First-principles data

Crystal & Space group & Functional & Optical absorption per unit volume of a small spherical particle in water between 400 and 700 nm [μm²/μm³] & Optical absorption per unit volume of a small spherical particle in water between 700 and 1350 nm [μm²/μm³] \\
\hline
IrLaO6Ra2 & Fm-3m & r²SCAN & 8.2 & 0.56 \\
MgNiRh2 & I-4m2 & r²SCAN & 11 & 3.2 \\
Fe5TaV4 & P4/mmm & r²SCAN & 11 & 5.5 \\
InPd5Zn2 & I4/mmm & r²SCAN & 21 & 4.8 \\
Al6GaZn & P4/mmm & r²SCAN & 2.8 & 1.1 \\
Ga3Pt3Y & R-3 & r²SCAN & 12 & 4.0 \\
La3S7Sc2 & C2/m & r²SCAN & 1.4 & 6.0 \\
La3Mg2Au2Si4 & Immm & r²SCAN & 13 & 4.4 \\